Simulation summary

crystal	space group	case	method	remark	residual resistivity in the dilute limit [μΩ cm per at.%]
cobalt disilicide	Fm-3m	Sb_i defect	RPBE + defect scattering theory	not checked against measurements; may not be converged with the cell's size	8.95